Relaxed structures from a DFT study of interstitial H near the interface of amorphous Al2O3 on bixbyite In2O3(001)

They can include metastable forms and reference structures, such as a clean host or a free molecule. Learned potentials proposed many of the starting structures, and made any amorphous part.

A periodic cell (Al44HIn48O138, net moment 1 μB), relaxed in r2SCAN:
231
Lattice="10.1571 0 0 0 10.1571 0 0 0 26.5713" pbc="T T T"
O 6.501 4.039 0.103
O 1.961 4.518 0.253
O 3.882 9.476 0.333
In 2.679 7.773 0.933
In 0.213 9.839 1.043
In 7.881 2.698 1.103
In 0.084 4.966 1.061
In 7.601 7.76 1.119
In 5.292 0.578 1.235
In 2.705 2.79 1.218
In 5.347 5.437 1.238
O 9.322 1.249 2.078
O 1.199 6.441 2.118
O 6.311 9.102 2.113
O 4.201 4.037 2.207
O 4.006 6.796 2.312
O 9.074 8.666 2.439
O 1.719 9.177 2.394
O 3.658 1.342 2.534
O 8.746 4.14 2.463
O 6.793 6.345 2.5
O 6.504 1.748 2.607
O 1.378 3.627 2.676
In 7.829 0.125 3.301
In 2.657 5.251 3.294
In 0.479 7.776 3.62
In 5.513 7.766 3.644
In 4.911 2.684 3.741
In 9.98 2.679 3.676
In 2.655 0.163 3.978
In 7.789 5.233 4.032
O 3.998 8.735 4.735
O 8.743 1.269 4.849
O 6.434 3.69 4.799
O 9.097 6.83 4.773
O 6.79 9.199 4.834
O 1.345 1.708 4.876
O 3.656 4.149 4.891
O 1.729 6.376 4.851
O 9.199 4.04 5.244
O 6.314 6.447 5.213
O 1.24 9.122 5.202
O 4.09 1.343 5.27
In 0.136 0.49 6.222
In 2.704 2.711 6.219
In 7.749 2.695 6.185
In 5.219 4.913 6.216
In 0.147 5.624 6.17
In 2.67 7.785 6.189
In 7.744 7.785 6.19
In 5.229 9.967 6.179
O 1.282 4.096 7.128
O 6.324 1.363 7.167
O 4.1 6.454 7.184
O 9.169 9.126 7.183
O 6.795 4.129 7.538
O 8.727 6.36 7.535
O 3.635 9.218 7.518
O 9.082 1.738 7.612
O 1.338 6.827 7.633
O 6.398 8.748 7.608
O 1.659 1.335 7.721
O 4.018 3.674 7.664
In 7.727 0.161 8.39
In 2.689 5.261 8.403
In 0.416 2.85 8.604
In 4.859 7.793 8.735
In 9.939 7.773 8.742
In 5.582 2.71 8.754
In 2.72 0.148 9.087
In 7.755 5.253 9.073
O 6.404 6.829 9.829
O 6.792 1.278 9.943
O 4.034 1.754 9.918
O 9.115 3.651 9.87
O 1.691 4.057 9.929
O 1.291 8.783 9.882
O 8.67 9.181 9.934
O 3.611 6.367 9.968
O 6.371 4.069 10.297
O 9.186 6.423 10.327
O 4.083 9.146 10.316
O 1.58 1.12 10.854
In 5.202 0.533 11.33
In 7.768 2.706 11.284
In 2.812 2.843 11.321
In 0.135 4.877 11.307
In 5.262 5.632 11.275
In 2.661 7.814 11.294
In 7.698 7.766 11.293
In 10.147 9.882 11.325
H 2.072 0.633 11.555
O 4.214 4.081 12.226
O 6.27 9.126 12.248
O 1.228 6.435 12.34
O 9.167 1.339 12.355
O 8.759 4.098 12.643
O 6.799 6.351 12.623
O 6.418 1.815 12.652
O 1.386 3.678 12.73
O 4.023 6.894 12.684
O 9.053 8.71 12.697
O 1.672 9.186 12.674
O 3.634 1.306 12.849
In 2.742 5.302 13.408
In 7.644 0.129 13.461
In 0.403 7.712 13.841
In 4.927 2.724 13.903
In 10.017 2.72 13.899
In 5.509 7.738 13.951
In 7.871 5.293 14.162
In 2.571 0.056 14.306
O 3.794 4.231 14.827
O 8.915 6.959 14.906
O 6.973 8.945 14.908
O 4.157 9.028 15.026
O 1.072 1.415 15.083
O 6.718 3.563 15.105
O 8.691 1.116 15.203
O 5.825 1.219 15.217
O 9.35 4.147 15.334
O 6.092 6.132 15.263
O 2.13 6.299 15.251
O 1.109 8.906 15.458
Al 7.271 1.996 15.799
Al 8.004 8.066 15.969
Al 4.788 0.125 16.106
Al 10.139 0.173 16.101
O 3.358 1.169 16.266
Al 6.04 4.737 16.28
Al 3.06 4.923 16.3
O 1.601 3.872 16.43
Al 1.924 2.091 16.731
Al 0.051 4.771 16.726
Al 1.687 7.307 16.684
O 9.141 9.059 16.937
O 4.638 4.085 17.128
O 0.128 6.502 17.213
O 7.482 4.867 17.4
O 7.068 7.59 17.371
O 0.639 1.076 17.534
O 7.317 2.049 17.562
O 2.87 6.126 17.64
O 5.584 9.883 17.598
O 1.475 8.507 18.034
O 9.771 3.93 18.323
Al 8.012 3.458 18.425
Al 7.602 6.31 18.415
Al 9.877 8.128 18.372
O 2.461 2.77 18.471
Al 4.181 3.19 18.566
Al 5.863 8.284 18.59
Al 6.525 0.801 18.722
O 4.151 7.992 18.992
Al 0.768 0.699 19.273
O 5.024 1.804 19.379
Al 1.104 3.583 19.356
Al 3.372 6.217 19.402
O 6.214 6.582 19.406
Al 2.609 8.713 19.367
O 8.912 6.945 19.458
O 6.831 9.395 19.608
O 9.753 9.529 19.616
O 6.936 3.901 19.722
O 4.294 4.558 19.66
O 2.469 0.268 19.764
O 7.731 1.44 20.036
O 0.313 2.185 20.169
O 1.888 4.871 20.259
O 2.112 7.316 20.301
Al 5.952 5.305 20.601
Al 8.248 9.825 20.665
Al 3.946 1.009 20.771
Al 6.501 2.558 20.916
O 4.299 6.258 21.216
Al 8.577 6.777 21.262
Al 3.702 4.239 21.424
O 3.114 2.475 21.508
Al 9.277 2.262 21.562
Al 1.669 6.159 21.642
O 5.55 1.215 21.73
O 7.319 5.668 21.735
O 5.459 3.936 21.788
O 7.91 8.364 21.8
O 3.748 9.492 21.765
O 9.18 0.533 22.016
O 10.061 6.109 22.003
O 7.771 2.942 22.102
Al 3.999 7.717 22.192
O 0.161 3.386 22.5
O 2.511 4.675 22.698
Al 1.841 2.854 22.812
O 1.503 0.971 22.932
O 2.408 7.351 22.857
Al 6.948 4.229 23.083
Al 2.944 10.151 23.194
Al 6.954 8.289 23.341
Al 0.018 0.075 23.395
Al 9.961 4.947 23.403
Al 5.743 1.182 23.475
O 5.229 7.74 23.484
O 0.118 8.568 23.939
O 6.913 10.019 23.973
O 4.119 0.92 24.112
O 6.176 2.727 24.157
O 8.438 4.66 24.168
O 6.129 5.388 24.158
O 7.959 7.362 24.426
Al 1.762 7.707 24.533
O 1.675 3.147 24.592
O 0.86 5.872 24.555
O 2.502 9.354 24.649
O 9.506 1.058 24.772
Al 4.84 6.362 24.879
Al 2.34 4.872 25.139
O 4.121 4.588 25.305
Al 7.493 5.783 25.261
Al 7.938 0.357 25.365
O 3.143 6.811 25.433
Al 9.456 7.766 25.381
Al 0.481 2.255 25.563
Al 5.284 3.275 25.568
Al 3.24 0.477 25.739
O 6.028 6.741 26.273
O 0.886 8.073 26.308
O 8.619 9.148 26.287
O 4.234 2.012 26.421
O 1.606 1.174 26.513
O 6.954 1.179 26.505
O 9.599 3.229 26.542
O 8.798 6.339 26.532

A periodic cell (Al44HIn48O138, charge -1), relaxed in r2SCAN:
231
Lattice="10.1571 0 0 0 10.1571 0 0 0 26.5713" pbc="T T T"
O 6.573 4.04 0.068
O 1.95 4.508 0.17
O 3.875 9.408 0.298
In 2.646 7.721 0.917
In 0.097 4.931 1.028
In 7.878 2.672 1.118
In 7.596 7.713 1.131
In 0.202 9.795 1.058
In 5.264 0.529 1.236
In 2.711 2.795 1.174
In 5.316 5.397 1.188
O 9.304 1.215 2.06
O 1.189 6.415 2.099
O 6.304 9.069 2.1
O 4.207 3.996 2.188
O 3.992 6.758 2.276
O 8.751 4.124 2.446
O 9.068 8.629 2.434
O 1.718 9.13 2.373
O 3.646 1.319 2.497
O 6.766 6.297 2.478
O 6.494 1.715 2.588
O 1.369 3.621 2.615
In 7.819 0.1 3.305
In 2.652 5.226 3.287
In 0.477 7.736 3.627
In 5.502 7.73 3.636
In 4.911 2.656 3.735
In 9.982 2.666 3.65
In 2.656 0.14 3.953
In 7.786 5.209 4.022
O 3.993 8.711 4.714
O 8.742 1.257 4.832
O 1.349 1.696 4.79
O 6.438 3.665 4.789
O 1.725 6.34 4.848
O 9.096 6.796 4.768
O 6.78 9.173 4.821
O 3.652 4.127 4.868
O 4.09 1.321 5.241
O 9.208 4.019 5.221
O 6.314 6.426 5.197
O 1.241 9.1 5.168
In 0.153 0.486 6.187
In 2.68 2.697 6.194
In 7.773 2.687 6.19
In 5.214 4.894 6.202
In 0.149 5.576 6.195
In 2.666 7.775 6.18
In 7.75 7.766 6.18
In 5.224 9.957 6.176
O 6.332 1.355 7.153
O 1.263 4.045 7.177
O 4.1 6.44 7.167
O 9.188 9.109 7.151
O 6.797 4.125 7.528
O 8.734 6.356 7.531
O 3.64 9.2 7.517
O 1.707 1.279 7.554
O 9.109 1.726 7.604
O 4.014 3.663 7.643
O 1.339 6.825 7.622
O 6.412 8.742 7.599
In 7.765 0.156 8.355
In 2.681 5.255 8.389
In 0.478 2.708 8.72
In 5.577 2.713 8.725
In 4.865 7.782 8.718
In 9.954 7.787 8.736
In 2.671 0.161 9.066
In 7.765 5.248 9.06
O 6.415 6.824 9.828
O 6.837 1.298 9.906
O 4.035 1.735 9.905
O 9.113 3.672 9.862
O 1.322 8.764 9.903
O 8.716 9.223 9.928
O 1.692 4.174 9.952
O 3.637 6.364 9.962
O 1.26 1.383 10.343
O 6.36 4.061 10.299
O 9.191 6.447 10.322
O 4.082 9.144 10.302
In 5.29 0.499 11.187
In 2.681 2.768 11.228
In 7.788 2.727 11.264
In 0.127 4.901 11.284
In 5.252 5.608 11.26
In 2.673 7.802 11.281
In 7.732 7.786 11.255
In 0.104 10.019 11.277
O 4.152 3.995 12.199
O 6.285 9.123 12.227
H 2.913 0.438 12.304
O 9.165 1.384 12.399
O 1.221 6.447 12.365
O 6.373 1.8 12.609
O 6.797 6.372 12.622
O 9.098 8.777 12.645
O 3.487 1.132 12.707
O 1.381 3.651 12.743
O 8.756 4.127 12.657
O 4.015 6.858 12.695
O 1.723 9.257 12.686
In 7.673 0.126 13.41
In 2.715 5.273 13.396
In 5.013 2.849 13.829
In 0.368 7.744 13.796
In 10.002 2.753 13.909
In 5.502 7.747 13.914
In 7.887 5.335 14.158
In 2.471 10.151 14.478
O 3.83 4.262 14.836
O 8.902 7.005 14.927
O 6.936 8.995 14.893
O 6.738 3.59 15.091
O 4.145 9.037 15.055
O 8.64 1.107 15.232
O 5.734 1.314 15.193
O 1.023 1.437 15.155
O 6.09 6.154 15.273
O 2.126 6.29 15.278
O 9.364 4.175 15.371
O 1.028 8.896 15.483
Al 7.229 2.004 15.791
Al 7.955 8.1 15.951
Al 4.765 0.176 16.082
Al 10.059 0.205 16.142
O 3.29 1.133 16.347
Al 6.018 4.739 16.264
Al 3.08 4.959 16.306
O 1.627 3.899 16.481
Al 1.692 7.31 16.697
Al 1.874 2.108 16.795
Al 0.065 4.777 16.769
O 9.077 9.07 16.964
O 4.636 4.079 17.159
O 0.154 6.502 17.27
O 7.467 4.875 17.388
O 7.011 7.615 17.351
O 5.64 9.967 17.529
O 0.567 1.098 17.584
O 7.304 2.086 17.554
O 3.007 6.212 17.626
O 1.421 8.545 18.01
Al 8.003 3.483 18.429
O 9.771 3.951 18.384
Al 7.457 6.307 18.395
Al 9.823 8.112 18.356
O 2.409 2.787 18.538
Al 5.848 8.405 18.489
Al 4.134 3.209 18.601
Al 6.516 0.85 18.714
O 4.162 8.198 18.948
O 5.942 6.492 19.243
Al 0.705 0.69 19.314
Al 3.756 6.394 19.319
Al 2.557 8.738 19.322
O 4.983 1.802 19.376
O 8.761 6.955 19.433
Al 1.075 3.568 19.477
O 6.805 9.407 19.581
O 9.714 9.493 19.648
O 6.88 3.905 19.699
O 4.191 4.567 19.709
O 2.404 0.265 19.787
O 7.687 1.441 20.022
O 2.171 7.232 20.135
O 0.254 2.163 20.222
O 1.801 4.706 20.605
Al 5.888 5.274 20.605
Al 8.196 9.847 20.673
Al 3.925 0.989 20.775
Al 6.483 2.556 20.916
O 4.362 6.337 21.195
Al 8.496 6.81 21.247
O 3.084 2.415 21.521
Al 3.614 4.2 21.484
Al 1.557 6.275 21.482
O 5.546 1.195 21.726
Al 9.301 2.272 21.656
O 7.252 5.697 21.674
O 5.425 3.914 21.776
O 7.839 8.386 21.796
O 3.721 9.471 21.755
O 9.99 6.146 21.949
O 9.125 0.534 22.039
O 7.773 2.976 22.075
Al 3.989 7.713 22.223
O 0.201 3.385 22.576
O 2.345 7.306 22.753
O 1.455 0.922 22.913
Al 1.884 2.796 22.908
O 2.759 4.484 23.026
Al 6.896 4.21 23.083
Al 2.905 10.129 23.176
Al 10.137 0.034 23.401
Al 9.925 4.965 23.376
Al 6.915 8.286 23.362
Al 5.705 1.161 23.478
O 5.197 7.753 23.514
O 0.085 8.522 23.909
O 6.88 10.009 23.983
O 4.076 0.896 24.094
O 6.146 2.715 24.137
O 8.397 4.662 24.123
O 6.091 5.389 24.122
O 7.935 7.338 24.406
O 0.863 5.825 24.482
Al 1.728 7.632 24.491
O 2.486 9.286 24.605
O 1.703 2.992 24.67
O 9.477 1.014 24.773
Al 4.834 6.341 24.899
Al 2.408 4.78 25.02
Al 7.461 5.751 25.265
O 3.129 6.753 25.323
Al 7.909 0.333 25.38
Al 9.427 7.741 25.375
O 4.198 4.577 25.501
Al 0.461 2.178 25.601
Al 5.324 3.216 25.615
Al 3.209 0.418 25.731
O 6.033 6.731 26.258
O 0.873 8.013 26.264
O 8.596 9.119 26.284
O 4.229 1.953 26.405
O 1.582 1.08 26.53
O 6.912 1.186 26.48
O 9.58 3.187 26.529
O 8.789 6.31 26.504

A periodic cell (Al44HIn48O138, charge +1), relaxed in HSE06:
231
Lattice="10.1571 0 0 0 10.1571 0 0 0 26.5713" pbc="T T T"
O 6.459 3.993 0.169
O 1.957 4.497 0.261
O 3.878 9.481 0.36
In 2.686 7.776 0.949
In 7.878 2.687 1.117
In 0.093 4.952 1.077
In 7.619 7.757 1.145
In 0.219 9.836 1.073
In 5.297 0.571 1.247
In 2.717 2.79 1.237
In 5.361 5.432 1.265
O 9.319 1.24 2.1
O 1.2 6.43 2.139
O 6.321 9.094 2.13
O 4.199 4.045 2.237
O 4.013 6.793 2.328
O 1.72 9.167 2.413
O 3.67 1.343 2.548
O 8.749 4.132 2.479
O 6.801 6.345 2.523
O 9.081 8.665 2.473
O 6.504 1.73 2.628
O 1.381 3.63 2.683
In 7.831 0.127 3.318
In 2.657 5.246 3.306
In 0.489 7.761 3.64
In 9.983 2.676 3.672
In 5.525 7.767 3.657
In 4.922 2.682 3.754
In 2.668 0.158 3.981
In 7.801 5.227 4.049
O 1.353 1.703 4.83
O 6.447 3.687 4.82
O 9.116 6.81 4.799
O 4.014 8.732 4.752
O 6.796 9.196 4.848
O 8.751 1.277 4.864
O 3.664 4.143 4.906
O 1.738 6.361 4.874
O 6.329 6.445 5.227
O 1.26 9.115 5.203
O 4.102 1.341 5.272
O 9.211 4.038 5.253
In 0.16 0.502 6.206
In 2.691 2.71 6.207
In 7.783 2.703 6.211
In 5.226 4.907 6.219
In 0.165 5.591 6.202
In 2.68 7.785 6.197
In 7.761 7.785 6.189
In 5.235 9.973 6.186
O 6.342 1.37 7.169
O 1.274 4.057 7.194
O 4.107 6.448 7.186
O 9.187 9.13 7.165
O 6.802 4.131 7.549
O 8.74 6.371 7.548
O 3.653 9.208 7.539
O 1.718 1.296 7.579
O 9.121 1.736 7.632
O 1.346 6.824 7.635
O 6.418 8.762 7.607
O 4.028 3.671 7.664
In 7.753 0.18 8.366
In 2.691 5.25 8.394
In 0.498 2.727 8.739
In 5.58 2.719 8.749
In 4.882 7.801 8.721
In 9.951 7.791 8.726
In 2.69 0.183 9.077
In 7.774 5.255 9.071
O 6.424 6.836 9.831
O 6.808 1.304 9.92
O 4.028 1.748 9.93
O 9.124 3.686 9.865
O 3.654 6.378 9.936
O 1.317 8.769 9.877
O 8.704 9.219 9.907
O 1.71 4.175 9.969
O 1.266 1.393 10.341
O 6.371 4.08 10.291
O 9.205 6.455 10.325
O 4.084 9.165 10.308
In 2.686 7.776 11.22
In 0.056 10.046 11.208
In 5.238 0.543 11.278
In 7.776 2.739 11.265
In 2.692 2.755 11.306
In 0.138 4.918 11.288
In 5.262 5.621 11.265
In 7.739 7.797 11.268
H 2.521 0.023 12.122
O 4.143 4.072 12.176
O 6.326 9.157 12.206
O 9.169 1.391 12.359
O 1.238 6.54 12.404
O 1.907 9.491 12.445
O 6.411 1.82 12.622
O 8.742 4.152 12.623
O 6.787 6.395 12.607
O 9.18 8.778 12.605
O 1.351 3.737 12.716
O 4.012 6.898 12.665
O 3.57 1.319 12.82
In 7.693 0.137 13.415
In 2.747 5.313 13.41
In 4.906 2.733 13.834
In 9.992 2.784 13.881
In 0.286 7.671 13.887
In 5.496 7.761 13.928
In 7.804 5.287 14.146
In 2.535 0.155 14.416
O 3.747 4.179 14.806
O 8.831 6.944 14.908
O 6.976 8.964 14.859
O 4.143 9.07 14.973
O 1.032 1.552 15.107
O 6.683 3.575 15.082
O 8.63 1.14 15.182
O 5.749 1.257 15.21
O 6.035 6.122 15.248
O 0.926 9.136 15.156
O 9.304 4.157 15.315
O 2.18 6.302 15.328
Al 7.208 2.005 15.785
Al 10.06 0.237 16.047
Al 7.96 8.085 15.965
Al 4.767 0.126 16.103
O 3.295 1.126 16.285
Al 6.025 4.734 16.284
Al 3.071 4.84 16.31
O 1.565 3.873 16.452
Al 10.143 4.702 16.738
Al 1.876 2.096 16.753
Al 1.721 7.039 16.88
O 9.14 9.049 16.897
O 4.629 4.041 17.122
O 0.088 6.422 17.215
O 7.463 4.851 17.407
O 7.051 7.58 17.365
O 0.606 1.053 17.526
O 7.273 2.042 17.549
O 5.573 9.869 17.582
O 2.884 5.976 17.731
O 1.472 8.427 17.968
O 9.738 3.884 18.335
Al 9.845 8.154 18.346
Al 7.977 3.426 18.44
Al 7.594 6.301 18.414
O 2.438 2.759 18.476
Al 4.163 3.175 18.587
Al 5.849 8.271 18.589
Al 6.494 0.793 18.724
O 4.133 7.963 18.958
Al 0.756 0.707 19.274
Al 2.591 8.684 19.337
O 4.989 1.772 19.376
Al 1.092 3.581 19.374
O 6.202 6.564 19.399
O 8.901 6.96 19.443
Al 3.401 6.191 19.47
O 6.817 9.387 19.598
O 9.748 9.529 19.59
O 2.447 0.232 19.745
O 6.915 3.884 19.733
O 4.298 4.526 19.693
O 7.708 1.433 20.023
O 0.307 2.18 20.182
O 1.883 4.855 20.28
O 2.111 7.302 20.297
Al 5.958 5.293 20.615
Al 8.24 9.825 20.657
Al 3.939 0.989 20.784
Al 6.506 2.55 20.938
O 4.301 6.264 21.214
Al 8.581 6.779 21.26
Al 3.709 4.202 21.448
O 3.11 2.451 21.523
Al 9.291 2.259 21.591
O 5.547 1.215 21.74
O 7.329 5.665 21.73
Al 1.675 6.149 21.653
O 5.467 3.935 21.814
O 7.907 8.366 21.796
O 3.74 9.494 21.777
O 9.187 0.524 22.01
O 10.065 6.11 22.003
O 7.779 2.934 22.114
Al 4 7.718 22.209
O 0.167 3.39 22.513
O 2.521 4.657 22.707
Al 1.84 2.848 22.832
O 2.414 7.34 22.865
O 1.498 0.969 22.952
Al 6.956 4.225 23.103
Al 2.945 0.001 23.211
Al 6.956 8.301 23.345
Al 0.015 0.073 23.408
Al 9.974 4.956 23.409
Al 5.741 1.188 23.489
O 5.239 7.735 23.487
O 0.132 8.572 23.961
O 6.914 10.025 23.984
O 4.119 0.924 24.129
O 6.178 2.728 24.178
O 8.448 4.682 24.172
O 6.144 5.392 24.176
O 7.969 7.397 24.439
Al 1.776 7.7 24.547
O 1.667 3.143 24.606
O 0.881 5.869 24.558
O 2.516 9.349 24.66
O 9.502 1.056 24.781
Al 4.847 6.348 24.902
Al 2.341 4.859 25.152
O 4.123 4.585 25.306
Al 7.511 5.826 25.25
Al 7.939 0.353 25.381
Al 9.47 7.788 25.404
O 3.155 6.812 25.459
Al 0.479 2.251 25.583
Al 5.277 3.267 25.589
Al 3.237 0.474 25.758
O 6.043 6.721 26.295
O 0.898 8.079 26.331
O 8.632 9.156 26.32
O 4.225 2.005 26.439
O 1.598 1.169 26.538
O 6.957 1.163 26.529
O 8.807 6.352 26.542
O 9.594 3.22 26.566

A periodic cell (Al44HIn48O138, charge +1), relaxed in HSE06:
231
Lattice="10.1571 0 0 0 10.1571 0 0 0 26.5713" pbc="T T T"
O 6.457 4.008 0.163
O 1.954 4.505 0.263
O 3.877 9.495 0.358
In 2.686 7.789 0.948
In 7.876 2.7 1.114
In 0.089 4.964 1.076
In 7.614 7.769 1.143
In 0.216 9.847 1.07
In 5.296 0.584 1.244
In 2.715 2.799 1.238
In 5.359 5.444 1.266
O 9.316 1.252 2.096
O 1.198 6.44 2.139
O 6.318 9.106 2.13
O 4.197 4.056 2.236
O 4.01 6.806 2.33
O 1.718 9.179 2.411
O 3.67 1.354 2.548
O 8.746 4.144 2.477
O 6.798 6.357 2.523
O 9.078 8.677 2.471
O 6.502 1.743 2.626
O 1.38 3.641 2.683
In 7.829 0.137 3.316
In 2.654 5.258 3.305
In 0.485 7.772 3.637
In 9.982 2.687 3.669
In 5.524 7.779 3.657
In 4.919 2.693 3.753
In 2.668 0.17 3.98
In 7.799 5.24 4.048
O 1.353 1.715 4.829
O 6.444 3.7 4.818
O 9.112 6.823 4.799
O 4.014 8.745 4.752
O 8.75 1.286 4.859
O 3.661 4.155 4.904
O 1.734 6.373 4.875
O 6.796 9.207 4.851
O 6.326 6.457 5.228
O 1.258 9.126 5.197
O 4.102 1.353 5.275
O 9.209 4.05 5.251
In 0.16 0.511 6.199
In 2.689 2.724 6.208
In 7.781 2.712 6.203
In 5.222 4.921 6.216
In 0.16 5.606 6.203
In 2.676 7.799 6.193
In 7.759 7.795 6.194
In 5.234 9.983 6.191
O 6.349 1.377 7.168
O 1.271 4.071 7.193
O 4.102 6.461 7.186
O 9.193 9.137 7.165
O 6.802 4.144 7.543
O 3.648 9.217 7.538
O 1.714 1.305 7.578
O 9.119 1.746 7.62
O 8.74 6.385 7.55
O 1.342 6.844 7.636
O 6.415 8.772 7.616
O 4.025 3.693 7.662
In 7.773 0.181 8.364
In 2.686 5.277 8.395
In 0.487 2.729 8.727
In 5.585 2.733 8.729
In 4.868 7.803 8.726
In 9.956 7.806 8.743
In 2.676 0.178 9.077
In 7.771 5.266 9.069
O 6.414 6.836 9.825
O 6.83 1.317 9.908
O 4.039 1.749 9.892
O 9.118 3.686 9.861
O 1.698 4.184 9.949
O 1.329 8.778 9.904
O 8.727 9.235 9.918
O 3.637 6.392 9.96
O 1.264 1.395 10.342
O 6.366 4.082 10.29
O 9.195 6.457 10.322
O 4.084 9.165 10.303
In 5.281 0.523 11.2
In 2.69 2.779 11.23
In 7.777 2.741 11.267
In 0.127 4.908 11.287
In 5.248 5.617 11.26
In 2.685 7.824 11.292
In 7.732 7.803 11.251
In 0.113 10.032 11.278
O 4.155 4.006 12.185
O 6.308 9.151 12.201
H 2.893 0.443 12.338
O 9.145 1.387 12.377
O 1.227 6.463 12.371
O 6.358 1.817 12.604
O 8.745 4.136 12.625
O 6.793 6.383 12.592
O 9.112 8.794 12.611
O 3.498 1.155 12.652
O 1.36 3.67 12.702
O 4.018 6.853 12.679
O 1.754 9.29 12.653
In 7.669 0.125 13.421
In 2.717 5.275 13.4
In 0.343 7.752 13.787
In 10.005 2.744 13.888
In 4.996 2.816 13.86
In 5.516 7.727 13.916
In 7.86 5.314 14.141
In 2.47 10.11 14.501
O 3.73 4.147 14.8
O 8.877 6.992 14.854
O 6.959 8.956 14.873
O 4.172 9.026 14.988
O 1.012 1.42 15.097
O 6.711 3.567 15.094
O 8.627 1.1 15.205
O 5.743 1.268 15.19
O 6.073 6.1 15.225
O 9.324 4.147 15.304
O 2.184 6.269 15.287
O 0.976 8.913 15.416
Al 7.218 1.986 15.798
Al 7.971 8.068 15.957
Al 4.784 0.114 16.088
Al 10.052 0.186 16.114
O 3.286 1.077 16.263
Al 6.05 4.739 16.294
Al 3.045 4.868 16.299
O 1.567 3.837 16.416
Al 1.885 2.068 16.746
Al 0.007 4.711 16.727
Al 1.658 7.154 16.762
O 9.089 9.053 16.952
O 4.629 4.07 17.11
O 0.068 6.438 17.185
O 7.035 7.558 17.347
O 7.479 4.85 17.408
O 0.608 1.051 17.546
O 7.274 2.046 17.555
O 5.584 9.877 17.573
O 2.824 6.031 17.684
O 1.446 8.438 18.015
O 9.75 3.886 18.323
Al 7.988 3.429 18.444
Al 7.599 6.303 18.414
Al 9.839 8.151 18.38
O 2.448 2.761 18.457
Al 4.17 3.188 18.573
Al 5.848 8.268 18.584
Al 6.493 0.795 18.727
O 4.129 7.965 18.95
Al 0.755 0.7 19.294
Al 2.592 8.688 19.346
O 4.99 1.783 19.369
Al 1.098 3.579 19.362
Al 3.347 6.187 19.432
O 6.213 6.577 19.403
O 8.901 6.955 19.453
O 6.813 9.39 19.597
O 9.738 9.534 19.617
O 6.917 3.896 19.728
O 4.29 4.544 19.67
O 2.451 0.24 19.753
O 7.705 1.44 20.024
O 0.308 2.187 20.183
O 1.881 4.873 20.252
O 2.113 7.314 20.315
Al 5.948 5.309 20.611
Al 8.229 9.832 20.667
Al 3.935 1.002 20.781
Al 6.5 2.563 20.933
O 4.292 6.259 21.212
Al 8.573 6.784 21.268
Al 3.705 4.225 21.433
O 3.106 2.468 21.511
Al 9.286 2.268 21.591
O 5.543 1.225 21.736
O 7.319 5.671 21.734
Al 1.673 6.156 21.657
O 5.46 3.942 21.801
O 7.899 8.372 21.801
O 3.741 9.499 21.777
O 9.178 0.536 22.018
O 10.061 6.115 22.005
O 7.773 2.946 22.11
Al 3.994 7.718 22.2
O 0.162 3.396 22.513
O 2.505 4.669 22.687
Al 1.838 2.858 22.824
O 1.499 0.976 22.945
O 2.413 7.347 22.873
Al 6.953 4.239 23.098
Al 2.943 0.003 23.209
Al 6.947 8.309 23.348
Al 0.015 0.082 23.409
Al 9.973 4.961 23.412
Al 5.736 1.198 23.485
O 5.231 7.74 23.484
O 0.127 8.581 23.961
O 6.908 10.035 23.983
O 4.115 0.932 24.125
O 6.173 2.739 24.172
O 8.444 4.692 24.171
O 6.139 5.399 24.178
O 7.962 7.405 24.441
O 1.665 3.155 24.6
O 0.879 5.876 24.561
Al 1.772 7.711 24.551
O 2.509 9.361 24.663
O 9.502 1.066 24.782
Al 4.841 6.36 24.9
Al 2.335 4.869 25.157
O 4.115 4.597 25.296
Al 7.506 5.832 25.252
Al 7.936 0.364 25.378
Al 9.464 7.798 25.404
O 3.152 6.825 25.467
Al 0.478 2.264 25.581
Al 5.273 3.282 25.582
Al 3.234 0.488 25.756
O 6.038 6.732 26.294
O 0.892 8.089 26.332
O 8.627 9.167 26.318
O 4.223 2.019 26.436
O 1.597 1.183 26.537
O 6.956 1.176 26.526
O 8.803 6.362 26.543
O 9.592 3.233 26.563
